- MnPd2Ni6 intermetallic (C2/m, no. 12): PET-OMat-S (machine-learned potential) shear modulus (Hill average) 71.64 GPa, Young's modulus (Hill average) 185.1 GPa, Poisson's ratio (Hill average) 0.291, longitudinal speed of sound in a polycrystal 5.081 km/s, transverse speed of sound in a polycrystal 2.756 km/s, elastic Debye temperature 398.5 K
- C6H12Cl2HgN4S3 (P-1, no. 2): SevenNet-0+D3(BJ) (machine-learned potential) shear modulus (Hill average) 5.63 GPa, Young's modulus (Hill average) 15.26 GPa, Poisson's ratio (Hill average) 0.355
- wurtzite InP (P63mc): DFT-PBEsol shear modulus (Hill average) 31.91 GPa, Young's modulus (Hill average) 82.55 GPa, elastic constant C11 112.9 GPa, elastic constant C12 48.92 GPa, elastic constant C13 36.59 GPa [measured: InP (F-43m): shear modulus 33 GPa, Young's modulus 89 GPa]
- Cd6S4SeTe (Cm, no. 8): Stillinger-Weber (force field) shear modulus (Hill average) 34.36 GPa, Young's modulus (Hill average) 85.68 GPa, Poisson's ratio (Hill average) 0.247, longitudinal speed of sound in a polycrystal 4.420 km/s, transverse speed of sound in a polycrystal 2.562 km/s, elastic Debye temperature 283.3 K